Compound & Symmetry & Case & Functional & Remark & Result \\
\hline
SrB2O4 & Pbcn & F on O's site, site 8d at 0.09 0.24 0.59 & hybrid DFT (HSE06) & - & charge-state transition level (+1/-1) referenced to the VBM 4.90 eV; charge-state transition level (+1/-1) under the CBM 1.93 eV \\
clinopyroxene CaZnGe2O6 & - & missing Zn atom (V_Zn) & r2SCAN with HSE06 band edges & - & charge-state transition level (+2/+1) referenced to the VBM 1.01 eV; charge-state transition level (+2/+1) under the CBM 3.49 eV; charge-state transition level (-1/-2) referenced to the VBM 1.68 eV; charge-state transition level (-1/-2) under the CBM 2.83 eV \\
CdGa4Sb4Se & R3m & Li on Cd's site & DD-RSH-CAM & - & charge-state transition level (0/-1) referenced to the VBM 0.03 eV; charge-state transition level (0/-1) under the CBM 0.88 eV \\
4H-silicon carbide & - & H atom occupying a C lattice site (H_C), Wyckoff position 2a (0, 0, 0.19) & DD-RSH-CAM & - & charge-state transition level (+3/+1) referenced to the VBM 1.00 eV; charge-state transition level (+3/+1) under the CBM 2.36 eV; charge-state transition level (+1/0) referenced to the VBM 2.12 eV; charge-state transition level (+1/0) under the CBM 1.23 eV; charge-state transition level (0/-1) referenced to the VBM 2.78 eV; charge-state transition level (0/-1) under the CBM 0.57 eV \\
SrSi7N10 & Pc & Si on N's site, site 2a at 0.2 0.16 0.33 & hybrid DFT (HSE06) & further charges may be stable & charge-state transition level (+3/+2) referenced to the VBM 0.98 eV; charge-state transition level (+3/+2) under the CBM 4.35 eV; charge-state transition level (+2/+1) referenced to the VBM 1.09 eV; charge-state transition level (+2/+1) under the CBM 4.24 eV; charge-state transition level (+1/0) referenced to the VBM 2.32 eV; charge-state transition level (+1/0) under the CBM 3.01 eV \\
strontium tungstate & P4/nbm, #125 & Cl atom occupying an O lattice site (Cl_O) & hybrid DFT (HSE06) & - & charge-state transition level (+1/0) referenced to the VBM 3.44 eV; charge-state transition level (+1/0) under the CBM 1.90 eV \\
CsSmSiS4 & P2_12_12_1, No. 19 & Co on the Sm site & r2SCAN+rVV10 with HSE06 band edges & 4f levels left out & charge-state transition level (+2/0) referenced to the VBM 0.73 eV; charge-state transition level (+2/0) under the CBM 3.08 eV; charge-state transition level (0/-1) referenced to the VBM 1.57 eV; charge-state transition level (0/-1) under the CBM 2.25 eV; charge-state transition level (-1/-2) referenced to the VBM 3.17 eV; charge-state transition level (-1/-2) under the CBM 0.65 eV \\
BaAl2(P2O7)2 & P-1 & O vacancy, site 2i at 0.07 0.68 0.26 & r2SCAN with HSE06 band edges & - & charge-state transition level (-1/-2) referenced to the VBM 6.81 eV; charge-state transition level (-1/-2) under the CBM 0.67 eV \\
rocksalt magnesium oxide & - & B-Ti pair (B_Mg–Ti_Mg) & hybrid DFT (HSE06) & B_Mg–Ti_Mg can rearrange into a lower defect & charge-state transition level (0/-1) referenced to the VBM 5.78 eV; charge-state transition level (0/-1) under the CBM 0.76 eV \\
MgZnSe2 & Pmc21 & Li on Zn's site & DD-RSH-CAM & further charges may be stable & charge-state transition level (+1/0) referenced to the VBM 0.59 eV; charge-state transition level (+1/0) under the CBM 3.21 eV; charge-state transition level (0/-1) referenced to the VBM 0.61 eV; charge-state transition level (0/-1) under the CBM 3.19 eV \\
zincblende aluminum arsenide & F-43m, #216 & O-vacancy pair (O_As–V_As) & DFT (r2SCAN) & the host may rearrange around O_As–v_As(-1); O_As–v_As(-2) can rearrange into a lower defect; O_As–v_As can rearrange into a lower defect; at or just beyond a band edge in HSE06 & charge-state transition level (-1/-2) referenced to the VBM 2.03 eV \\
tri-alpha-PbO2-type zinc tantalate & - & missing Ta atom (V_Ta), crystallographic site 4c, frac. coords. [0, 0.78, 0.25] & hybrid DFT (HSE06) & - & charge-state transition level (+3/+2) referenced to the VBM 1.18 eV; charge-state transition level (+3/+2) under the CBM 3.47 eV; charge-state transition level (0/-5) referenced to the VBM 1.72 eV; charge-state transition level (0/-5) under the CBM 2.93 eV \\